Simulation summary

Within PET-OMAD-S (machine-learned potential), Pt$_{2}$Ag$_{3}$Au$_{3}$ (No. 69) (remark: doubtful: the cell and its end members may not have kept one structure) is found to have an energy of mixing ΔE$_{mix}$ (reference states: PtAg$_{3}$ and PtAu$_{3}$, both in space group Pm$\bar{3}$m) of -26.39 meV atom⁻¹.